Calculated properties

MgPt₃N₃F₃ (Pm, No. 6) | GGA-PBE | average Pt nearest-neighbor distance: 1.903 Å